First-principles data

gas-phase ion-pair formation e⁻ + ZnMe2(PH3) → ZnMe(PH3)⁺ + CH3⁻ + e⁻
functional: B2GP-PLYP-D3(BJ)//ωB97X-D3(BJ)
remark: not checked against measurements
thermochemical threshold energy at 0 K: 8.35 eV

gas-phase dissociative ionization e⁻ + MeN=CH2 → H2CN⁺ (rearranged) + CH3 + 2 e⁻, parent molecule: N-methylmethanimine
functional: PBE0-D3(BJ)//ωB97X-D3(BJ)
thermochemical threshold energy at 0 K: 10.60 eV

reaction AsFCl(g) + e⁻ → AsCl(g) + F⁻(g)
functional: PBE0-D3(BJ)//ωB97X-D3(BJ)
remark: not checked against measurements
thermochemical threshold energy at 0 K: 1.06 eV

dissociative electron ionisation of an isolated SeI₂ molecule giving neutral SeI, I⁺ and 2 outgoing electrons
functional: CCSD(T)//ωB97X-D3(BJ)
remark: not checked against measurements
thermochemical threshold energy at 0 K: 11.71 eV